First-principles data

| compound | system | theory | remark | result |
|---|---|---|---|---|
| amorphous Al2O3 with 7.2 F atoms/nm² | C atom (bonded to H and 2 C, and to Al of the surface) of intact adsorbed MgCp2, areal coverage of 0.90 per square nanometer | HSE06 ΔSCF on r²SCAN+rVV10 geometries | not checked against measurements; one small patch, and a learned potential made the glass; the surface is metastable, as it has a lower form; partly dissociated, with a bond stretched by over 18%; a bond of the surface opens | core-level C 1s binding-energy shift (relative to C bonded to H, 2 C and Mg in gaseous MgCp2) 0.93 eV |
| GaN(0001) with H2O adsorbed on a quarter of the first-layer Ga atoms and OH on all the others | C atom (in C2H6Al; bonded to 3 H and Al; one of 2 alike) of the adsorbed product of the step O-H* + AlMe3 → O-AlMe2* + CH4, areal coverage of 0.95 per square nanometer | HSE06 ΔSCF on r²SCAN+rVV10 geometries | not checked against measurements; the slab has an unscreened polarization field; the surface is metastable, as it has a lower form; the product may have lower forms | core-level C 1s binding-energy shift (relative to C bonded to 3 H and Al in gaseous AlMe3) -1.53 eV |
| bare β-Si3N4 (0001) surface | C atom (in C5H7O2; bonded to 3 H and C; one of 2 alike) of reacted acetylacetone (enol) (split into C5H7O2 (on N and Si) and H (on N)), areal coverage of 0.67 per square nanometer | HSE06 ΔSCF on r²SCAN+rVV10 geometries | not checked against measurements; the surface is metastable, as it has a lower form; other products may be lower | core-level C 1s binding-energy shift (relative to C bonded to 3 H and C in gaseous Hacac, a mean over 2 such atoms) -1.01 eV |
| clean (110) surface of tungsten | C atom (bonded to 3 H and N; C-N 1.46 Å; one of 4 alike) of intact adsorbed Sn(NMe2)4, areal coverage of 0.88 per square nanometer | r²SCAN ΔSCF on r²SCAN+rVV10 geometries | not checked against measurements; at best metastable, as a reacted form is lower | core-level C 1s binding-energy shift (relative to C bonded to 3 H and N in gaseous Sn(NMe2)4, after adding the adsorbate-free surface's work function) -0.84 eV; initial-state part of the C 1s shift (relative to C bonded to 3 H and N in gaseous Sn(NMe2)4, after adding the adsorbate-free surface's work function) 1.56 eV; final-state (screening) part of the C 1s shift (relative to C bonded to 3 H and N in gaseous Sn(NMe2)4, after adding the adsorbate-free surface's work function) -2.40 eV |
| clean c-TaN(100) with a distorted structure | C atom (bonded to 3 H and C) of intact adsorbed EtCOOH, areal coverage of 0.65 per square nanometer | PBEsol ΔSCF on r²SCAN+rVV10 geometries | not checked against measurements; the thin slab distorts; the surface is metastable, as it has a lower form; the slab is probably too thin, so it may be 0.4 eV off; at best metastable, as a reacted form is lower | core-level C 1s binding-energy shift (relative to C bonded to 3 H and C in gaseous EtCOOH, after adding the adsorbate-free surface's work function) -1.76 eV |
| clean monoclinic HfO2(001) slab | C atom (in C6H16NSi; bonded to 3 H and C; one of 4 alike) of reacted SiH3(NiPr2) (split into C6H16NSi (on Hf and O) and H (on Hf)), areal coverage of 0.95 per square nanometer | r²SCAN ΔSCF on r²SCAN+rVV10 geometries | not checked against measurements; the surface is metastable, as it has a lower form; other products may be lower | core-level C 1s binding-energy shift (relative to C bonded to 3 H and C in gaseous SiH3(NiPr2)) -0.03 eV; initial-state part of the C 1s shift (relative to C bonded to 3 H and C in gaseous SiH3(NiPr2)) 0.71 eV; final-state (screening) part of the C 1s shift (relative to C bonded to 3 H and C in gaseous SiH3(NiPr2)) -0.74 eV |
| SiO2 on 4H-SiC(11-20) | C atom (bonded to 1 C at 1.56 Å and 3 Si at 1.92 to 1.95 Å; 1.7 Å from the defect's centre; 2.4 Å into the 4H-SiC from the interface) at a Si vacancy (charge +1; spin moment 1 μB; 3.8 Å into the 4H-SiC from the interface) in a stack | HSE06 ΔSCF | atoms' shifts narrowly missed their lab check; one small model of the interface; the mean of any spin-split line; atoms move off their sites | core-level C 1s binding-energy shift (relative to the mean line inside the 4H-SiC without the defect) 1.20 eV |
| α-cristobalite SiO2(101) surface with 4.9 single silanol groups per nm² | C atom (in C8H24N4O3Ta; bonded to 2 H, N and O) of the adsorbed product of the step O-Ta(NMe2)4* + O3 → O-Ta(NMe2)3(NMeCH2-OOOH)* (earlier: Ta(NMe2)5 binds at O-H and loses NMe2 as HNMe2), areal coverage of 0.61 per square nanometer | HSE06 ΔSCF on r²SCAN+rVV10 geometries | not checked against measurements; the product may have lower forms | core-level C 1s binding-energy shift (relative to C bonded to 3 H and N in gaseous Ta(NMe2)5) 1.71 eV |
| clean (110) surface of molybdenum | C atom (bonded to H and 2 C, and to Mo of the surface; one of 2 alike) of intact adsorbed Pt(MeCp)Me3, areal coverage of 0.89 per square nanometer | PBEsol ΔSCF on r²SCAN+rVV10 geometries | not checked against measurements; partly dissociated, with a bond stretched by over 18% | core-level C 1s binding-energy shift (relative to C bonded to H, 2 C and Pt in gaseous Pt(MeCp)Me3, C-C 1.43 Å, C-Pt 2.33 Å, after adding the adsorbate-free surface's work function) -1.36 eV |
| ruthenium (0001) bearing a complete H adlayer in the fcc positions | C atom (in a molecule with no bond to the surface; bonded to N and 2 C; C-N 1.36 Å, C-C 1.40 to 1.41 Å) of intact adsorbed benzotriazole, areal coverage of 0.99 per square nanometer | PBEsol ΔSCF on r²SCAN+rVV10 geometries | not checked against measurements; a charge-transfer final state, so the main line may lie higher | core-level C 1s binding-energy shift (relative to C bonded to N and 2 C in gaseous benzotriazole, 1.36, 1.39 and 1.41 Å from its heavy neighbours, after adding the adsorbate-free surface's work function) -1.23 eV |
| ZrO2(-111) (monoclinic, hydroxylated, bridging OH at 4.5 nm⁻²) | C atom (bonded to H, C and N; one of 2 alike) of intact adsorbed 1,3-dimethylimidazol-2-ylidene, areal coverage of 0.75 per square nanometer | HSE06 ΔSCF on r²SCAN+rVV10 geometries | not checked against measurements; a bond of the surface opens | core-level C 1s binding-energy shift (relative to C bonded to H, C and N in gaseous IMe) 0.00 eV |
| bare Pt(111) | C atom (in C6H18N3Si; bonded to 3 H and N; C-N 1.45 Å) of reacted SiH(NMe2)3 (split into C6H18N3Si (on Pt) and H (on Pt)), coverage 0.94 per nm² | r²SCAN ΔSCF on r²SCAN+rVV10 geometries | not checked against measurements; other products may be lower; the hole is probably overscreened in this small cell | core-level C 1s binding-energy shift (relative to C bonded to 3 H and N in gaseous SiH(NMe2)3, after adding the adsorbate-free surface's work function) 0.04 eV; final-state (screening) part of the C 1s shift (relative to C bonded to 3 H and N in gaseous SiH(NMe2)3, after adding the adsorbate-free surface's work function) -1.69 eV |
| bare Cu(111) | C atom (in C5H4; bonded to H and 2 C, and to Cu of the surface; one of 4 alike) of the adsorbed product of the step C5H5* → C5H4* + H* (earlier: Cp is adsorbed alone), coverage 1.14 per nm² | PBEsol ΔSCF on r²SCAN+rVV10 geometries | not checked against measurements; the product may have lower forms | core-level C 1s binding-energy shift (relative to C bonded to H and 2 C in gaseous CpH, C-C 1.35 to 1.46 Å, after adding the adsorbate-free surface's work function) -1.77 eV |
| clean (111) surface of aluminum | C atom (in C12H10Co2O6; bonded to C, O and Co, and to Al of the surface; one of 2 alike) of reacted dicobalt hexacarbonyl tert-butylacetylene (rearranged), areal coverage of 0.91 per square nanometer | r²SCAN ΔSCF on r²SCAN+rVV10 geometries | not checked against measurements; other products may be lower | core-level C 1s binding-energy shift (relative to C bonded to O and Co in gaseous CCTBA, a mean over 6 such atoms, after adding the adsorbate-free surface's work function) -4.20 eV; initial-state part of the C 1s shift (relative to C bonded to O and Co in gaseous CCTBA, a mean over 6 such atoms, after adding the adsorbate-free surface's work function) -1.43 eV; final-state (screening) part of the C 1s shift (relative to C bonded to O and Co in gaseous CCTBA, a mean over 6 such atoms, after adding the adsorbate-free surface's work function) -2.77 eV |
| bare Ta(110) | C atom (in CH3Al; bonded to 3 H and Al) of the adsorbed product of the step AlMe2* → AlMe* + Me* (earlier: AlMe3 monomer dissociates at its bond to Me), coverage 0.81 per nm² | PBEsol ΔSCF on r²SCAN+rVV10 geometries | not checked against measurements; the product may have lower forms; a charge-transfer final state, so the main line may lie higher | core-level C 1s binding-energy shift (relative to C bonded to 3 H and Al in gaseous AlMe3, after adding the adsorbate-free surface's work function) -1.09 eV |
| bare RuAl(110) | C atom (bonded to H and 2 C, and to Ru and Al of the surface) of intact adsorbed CoCp2, coverage 1.00 per nm² | r²SCAN ΔSCF on r²SCAN+rVV10 geometries | not checked against measurements; partly dissociated, with a bond stretched by over 18%; may be in another magnetic state; at best metastable, as a reacted form is lower | core-level C 1s binding-energy shift (relative to C bonded to 4 H in gaseous CH4, after adding the adsorbate-free surface's work function) -2.02 eV; initial-state part of the C 1s shift (relative to C bonded to 4 H in gaseous CH4, after adding the adsorbate-free surface's work function) 2.32 eV; final-state (screening) part of the C 1s shift (relative to C bonded to 4 H in gaseous CH4, after adding the adsorbate-free surface's work function) -4.34 eV |
| clean TiN(100) | C atom (in C2H5; bonded to 3 H and C; one of 2 alike) of the adsorbed product of the step ZnEt* → Zn* + Et* (earlier: ZnEt2 dissociates at its bond to Et), areal coverage of 0.86 per square nanometer | PBEsol ΔSCF on r²SCAN+rVV10 geometries | not checked against measurements; the product may have lower forms | core-level C 1s binding-energy shift (relative to C bonded to 3 H and C in gaseous ZnEt2, after adding the adsorbate-free surface's work function) -2.61 eV |